First-principles data

crystal, symmetry, system, functional, remark, result
(110)-oriented PbSe surface, #225, "17.5 Å slab, relaxed in the 1×1 cell, cut between atomic planes 2.18 Å apart, with Pb and Se outermost on both sides", r2SCAN, may be a surface state, depth of the highest filled level below the vacuum level 4.69 eV
CdS, F-43m, "(111) surface, 20.4 Å slab, with a stepped cut in a cell of 8.31 × 8.31 Å at 60°", r2SCAN, may depend on the slab's thickness; may be a surface state, depth of the highest filled level below the vacuum level (the lower of its 2 distinct values) 5.35 eV; depth of the highest filled level below the vacuum level (the higher of its 2 distinct values) 5.62 eV
(100)-oriented Si2N2O surface, #36, "sinoite structure, axes c < b < a, 17.8 Å slab, a cut that shares one atomic plane's atoms between the two sides, with O outermost on both sides, reconstructed in a cell of 7.33 × 7.33 Å at 97°", r2SCAN, "may depend on the slab's thickness; the clean faces are a reconstruction, which may need heat to form; the slab may have begun to change phase, so it may depend on the thickness; may be a surface state", depth of the highest filled level below the vacuum level 6.94 eV
CaO, Fm-3m, "(211) surface, 15.6 Å slab, with a stepped cut in a cell of 6.78 × 8.30 Å", r2SCAN, may be a surface state, depth of the highest filled level below the vacuum level 3.93 eV